DFT results

monoclinic hafnium dioxide, substitutional vanadium impurity at the Hf site, charge -2, spin 3/2, about C1 symmetry, nucleus: O with 2 Hf at 1.96 to 2.06 Å and 1 V at 2.04 Å, 2.04 Å from the atom with the most spin; PBEsol on HSE06 geometries; isotropic ¹⁷O HFCC 3.76 MHz; ¹⁷O anisotropic HFCC A_aniso (A∥ = A_iso + 2A_aniso) -0.90 MHz; ¹⁷O quadrupolar coupling constant CQ 0.42 MHz; atomic spin population (Voronoi partitioning) 0.043 electrons